Computed values

Compound & System & Functional & Remark & Upper bound on log10(k∞/s⁻¹) at 200 °C & Upper bound on log10(k∞/s⁻¹) at 300 °C & Upper bound on log10(k∞/s⁻¹) at 400 °C \\
\hline
gas-phase reaction Y(nacnac)3 → Y(nacnac)2 + nacnac & nacnac: N,N'-dimethyl-2,4-pentanediiminato & a collision-limit estimate on ωB97M-V//PBE0-D3(BJ) & not checked against measurements; the functionals disagree widely & -32.3 & -22.9 & -16.3 \\